{"formula": "Pd(111) with one Pd atom 2.3 Å below the surface replaced by Cu", "xc": "BEEF-vdW on rescaled rev-vdW-DF2 geometries", "remark": "the same calculation in rev-vdW-DF2 missed its lab check on pure metals", "substitution energy of Cu for Pd relative to bulk Cu and bulk Pd [eV]": -0.31, "impurity segregation energy, E(this site) − E(same site type 4.5 Å deep) [eV]": -0.04}
{"formula": "diamond cubic Si", "sg": "Fd-3m", "case": "interstitial F next to interstitial O, charge -1, Cs symmetry, local vibrational mode: the highest of 2, an asymmetric Si-O-Si stretch", "xc": "HSE06 at r2SCAN's lattice", "harmonic vibrational frequency (64-site supercell, single k-point) [cm-1]": 1010}
{"formula": "the gas-phase ion-pair formation e⁻ + CHBrI → CBrI⁺ + H⁻ + e⁻", "xc": "ωB97M-V//ωB97X-D3(BJ)", "remark": "not checked against measurements", "thermochemical onset at 0 K [eV]": 11.53}
{"formula": "first transition state for hydrolysis of the In-P bond of the InP cluster model InCl2(H2O)-PH2 in aqueous solution", "case": "3 further explicit waters, in pure water, hydrolysis; at this point: H transfer", "xc": "ωB97M-V/SMD//B3LYP-D4", "Wiberg bond index (WBI) for the In-P bond to the departing group": 0.73, "IAO atomic charge at the In centre [e]": 1.17, "IAO charge on the leaving P [e]": 0.01}
{"formula": "amorphous InGaZnO4 cooled from the melt at 270 K/ps", "case": "O atom (bonded to 1 In and 3 Ga; 3.17 Å from the defect) at an O vacancy (charge +2; the missing O was bonded to 1 In and 2 Ga; nearest metals Ga at 2.1 Å, In at 2.2 Å, Ga at 2.4 Å, Zn at 3.0 Å and Ga at 3.0 Å)", "xc": "r2SCAN", "remark": "such values missed their lab check; a learned potential made the glass; includes a lasting rearrangement of the glass", "¹⁷O quadrupolar coupling constant C_Q [MHz]": -3.02, "ηQ": 0.84}
{"formula": "the gas-phase dissociative electron attachment e⁻ + AlCl(NH2)2 → Al(NH2)2⁻ + Cl", "xc": "B2GP-PLYP-D3(BJ)//ωB97X-D3(BJ)", "remark": "not checked against measurements", "thermochemical onset at 0 K [eV]": 4.24}
{"formula": "gas-phase reaction Bi(OEt)3 + NH3 → Bi(NH2)(OEt)2 + EtOH", "xc": "CCSD(T)//PBE0-D3(BJ)", "remark": "not checked against measurements", "reaction enthalpy ΔHr at T = 298 K [kJ mol⁻¹]": 36.9}
{"formula": "amorphous SiO2 with 4.1 OH per nm²", "case": "Si atom (in C3H7Cl2Si; bonded to C and 2 Cl, and to O of the surface) of the adsorbed product of the step O-H* + Si(nPr)Cl3 → O-Si(nPr)Cl2* + HCl, coverage 0.69 per nm²", "xc": "HSE06 ΔSCF on r2SCAN+rVV10 geometries", "remark": "not checked against measurements; one small patch, and a learned potential made the glass; the surface is metastable, as it has a lower form; the product may have lower forms", "core-level Si 2p3/2 binding-energy shift (relative to Si bonded to C and 3 Cl in gaseous Si(nPr)Cl3) [eV]": -0.43}
{"formula": "CoSi2(110)/Pca2_1-Hf0.5Zr0.5O2(001)/CoSi2(110) heterostructure under short-circuit boundary conditions", "case": "8 cation layers thick, ordered alloy, fluorite-type CoSi2 strained to match the film, abrupt interfaces, single domain, polarization referenced to cubic fluorite", "xc": "r2SCAN+rVV10", "remark": "the same calculation in HSE06 missed its lab check", "n-type Schottky barrier with polarisation pointing away from the interface [eV]": 1.65, "EC − EF at the interface that the polarisation points towards [eV]": 1.76, "EF − EV at the interface that the polarisation points away from [eV]": 3.00, "hole SBH at the interface on the head side of the polarization vector [eV]": 2.89}
{"formula": "C at the Σ5 (310)[001] symmetric tilt boundary in body-centred cubic Mo", "case": "areal solute density 1.27 atoms/nm²", "xc": "r2SCAN", "remark": "this method missed its lab check", "energy change on moving the solute from its most stable bulk Mo site to the most stable segregation site (negative if bound) [eV]": -2.31}
{"formula": "(0001) LaF3", "case": "ligand transfer F* + SiHCl(CH3)2 → Cl* + SiHF(CH3)2, which hands Cl to a top La atom (originally bonded to 9 F), 1.33 nm² supercell", "xc": "ωB97M-V//r2SCAN+rVV10", "remark": "not checked against measurements; includes a rearrangement after desorption", "desorption energy of the gaseous reaction product [eV]": -0.24}
{"formula": "cyclic adsorbate cyclo[C(CHCH3)CHCHCHCH] on a Rh(211) slab", "xc": "RPBE//rev-vdW-DF2", "remark": "the same calculation in rev-vdW-DF2 missed its lab check", "surface binding energy of the adsorbate, Eb (negative if bound) [eV]": -1.77, "formation energy (reference species: CH4(g), H2(g)) [eV]": 7.26}
{"formula": "aqueous [MoO2F2(OH)(H2O)]⁻", "case": "octahedral, singlet", "xc": "B3LYP-D4/C-PCM with 12 explicit outer waters", "average Mo–F bond length [Å]": 2.027, "average Mo=O bond length [Å]": 1.704, "average Mo–O distance to the hydroxo ligands [Å]": 1.943, "d_avg(Mo–OH₂) [Å]": 2.414, "count of donated hydrogen bonds to outer-sphere water": 3, "count of accepted hydrogen bonds from outer-sphere water": 6}
{"formula": "oxidative attack of H2O2 on the Si–Si bond of Si(OH)3–SiH3 (a cluster representing silicon) in water", "case": "no further explicit waters, etchant at 1 mol/L, an alternative to the lowest path found, one-step oxidation", "xc": "DLPNO-CCSD(T)/CBS//B3LYP-D4 plus ωB97M-V/SMD solvation", "remark": "this method missed its lab check; a closed shell was kept, though an open one is lower", "overall free-energy barrier ΔG‡ (25 °C, largest climb from the reactants or any earlier minimum) [kJ mol⁻¹]": 130.2}
{"formula": "WC", "sg": "P-6m2", "case": "free-standing 1.06 nm diameter [0001] nanowire, 24 atoms per repeat, as W12C12, 300 K, current along the wire", "xc": "PBEsol on rescaled r2SCAN geometries", "remark": "not checked against measurements; functionals differ widely on its moments", "Sharvin conductance [G₀]": 10.2, "ballistic Landauer conductance per cross-sectional area G/A [×10¹⁵ S/m²]": 0.906, "ballistic conductance per unit area normalised by its bulk value": 3.69, "electrical conductivity normalized to the bulk value for the same constant relaxation time": 2.60}
{"formula": "isolated neutral Mn–La diatomic system", "case": "lowest-energy state found, μ > 0 for La(δ+) polarity", "xc": "scalar-relativistic r2SCAN", "μ at 0.7 Å separation [D]": -0.21, "μ at 0.8 Å separation [D]": 1.60, "μ at 0.9 Å separation [D]": 2.61, "μ at 1 Å separation [D]": 1.59, "μ at 1.1 Å separation [D]": 0.53, "μ at 1.2 Å separation [D]": 0.82}
{"formula": "monoclinic HfO2", "sg": "P2_1/c, monoclinic", "case": "La-for-Hf substitution next to a vacancy on the O sublattice, charge -2, spin 1/2, on the O site with 3 Hf at a mean 2.08 Å, about C1 symmetry, nucleus: O with 4 Hf at 2.15 to 2.31 Å, 3.96 Å from the atom with the most spin", "xc": "PBEsol on HSE06 geometries", "isotropic ¹⁷O HFCC [MHz]": -5.68, "¹⁷O axial hyperfine parameter b with A∥ = a + 2b [MHz]": -1.61, "¹⁷O NQCC [MHz]": -0.80, "site spin magnetisation (Voronoi-cell integration) [electrons]": 0.022}
{"formula": "gaseous MoH2(SiH3)Cp", "xc": "PW6B95-D3(BJ)//ωB97X-D3(BJ)", "singlet–triplet energy difference (singlet minus triplet) [kJ mol⁻¹]": 10.5}
{"formula": "A-La2O3", "case": "vacancy on the O sublattice next to the H interstitial, charge -2, spin 3/2, on the O site with 4 La at a mean 2.39 Å, about C3v symmetry, nucleus: O with 6 La at 2.68 to 2.83 Å, 6.52 Å from the atom with the most spin, mean of 3 alike", "xc": "HSE06", "remark": "the ground state is unsure", "isotropic ¹⁷O HFCC [MHz]": -2.02, "¹⁷O axial hyperfine parameter b with A∥ = a + 2b [MHz]": -0.32, "¹⁷O NQCC [MHz]": 0.62, "quadrupolar asymmetry parameter ηQ": 0.31, "site spin magnetisation (Voronoi-cell integration) [electrons]": 0.010, "spin-up minus spin-down s occupation in the atom's PAW sphere [electrons]": 0.001}
{"formula": "the gas-phase ion-pair formation e⁻ + Al(SiH3) → Al⁺ + SiH3⁻ + e⁻", "xc": "B2GP-PLYP-D3(BJ)//ωB97X-D3(BJ)", "remark": "not checked against measurements", "thermochemical onset at 0 K [eV]": 7.02}
{"formula": "clean Al0.5Ga0.5N(10-10)", "case": "reaction NH3(g) → NH2* + H* (dissociative adsorption; NH2 goes to the Ga atom and H to the N atom) at two bonded surface atoms (bare Ga and bare N), 1.27 nm² cell", "xc": "ωB97M-V//r2SCAN+rVV10", "remark": "not checked against measurements; one random arrangement of the alloy", "energy of the product relative to the separated reactants [eV]": -2.12}
{"formula": "pristine InP(110)", "case": "N atom (in C6H18HfN3; bonded to 2 C and Hf, and to In of the surface) of the adsorbed product of the step Hf(NMe2)4 → Hf(NMe2)3* + NMe2*, surface coverage 0.68 nm⁻²", "xc": "r2SCAN ΔSCF on r2SCAN+rVV10 geometries", "remark": "not checked against measurements; the product may have lower forms", "N 1s ΔBE (ref.: N bound to 2 C and 1 Hf in gaseous Hf[N(CH3)2]4) [eV]": 0.65, "initial-state contribution to the N 1s core-level shift relative to N bonded to 2 C and Hf in gas-phase Hf(NMe2)4 [eV]": 2.33, "screening component of ΔEB(N 1s) vs. N bound to 2 C and Hf in TDMAH vapor [eV]": -1.68}
{"formula": "amorphous In-Zn oxide (In:Zn = 1:1)", "case": "O atom (bonded to 3 In and 1 Zn; 2.63 Å from the defect) at an O vacancy holding two H (charge +2; as one H on metal and a hydroxyl; the missing O was bonded to 4 In; nearest metals In at 1.9 Å, In at 2.2 Å, In at 2.3 Å, In at 2.3 Å and Zn at 3.5 Å)", "xc": "r2SCAN", "remark": "such values missed their lab check; a learned potential made the glass; the sign means little, as η is near 1", "¹⁷O quadrupolar coupling constant C_Q [MHz]": -1.24, "ηQ": 0.90}
{"formula": "zinc-blende BAs", "case": "migration of the N interstitial, path: the lowest for long-range travel, charge -1", "xc": "r2SCAN", "remark": "a rival form or path lies close; not checked against measurements", "migration volume ΔVm = ∂Em/∂P [Å3]": 1.0, "minimum ∂Em/∂ε_biax over orientations, (001) plane, tensile strain positive [meV/%]": -28, "dE_m/dε for in-plane biaxial strain, (001) plane (ε > 0 in tension, max. over orientations) [meV/%]": -5, "minimum strain derivative of the migration barrier over orientations, uniaxial stress along [110] (tensile strain positive) [meV/%]": -123, "upper limit over orientations of the slope of hopping barrier versus tensile strain, uniaxial loading along [110] [meV/%]": 95}